Ni20Al3B6 (Fm-3m): theory against experiment

### Lattice constant a
| source | value | notes |
|---|---|---|
| DFT (PBE) | 10.46 Å | calculated |
| experiment | 10.48 Å | τ, cF116 |